First-principles data

compound  space group  system  theory  remark  isotropic ¹⁷⁷Hf hyperfine coupling a [MHz]  axial ¹⁷⁷Hf hyperfine coupling b (A∥ = a + 2b) [MHz]
monoclinic HfO2  -  Mo(i), charge +3, spin 1/2, about C1 symmetry, nucleus: Hf with 7 O at 2.04 to 2.25 Å, 3.87 Å from the atom with the most spin  r²SCAN on HSE06 geometries  hardly checked against measurements for such a metal; the isotropic part lacks core polarization  9.28  0.69
Hf1 O4 Zr1  Pc, no. 7  H(i)-C(O) complex, polar orthorhombic phase, Hf and Zr in alternate (001) planes, charge 0, spin 1/2, on the O site with 2 Hf and 1 Zr at a mean 2.11 Å, about C1 symmetry, nucleus: Hf with 6 O at 2.07 to 2.23 Å, 1 C at 2.15 Å and 1 H at 2.54 Å, 2.15 Å from the atom with the most spin  PBEsol on HSE06 geometries  this charge is never the stable one; the isotropic part lacks core polarization  -20.5  1.31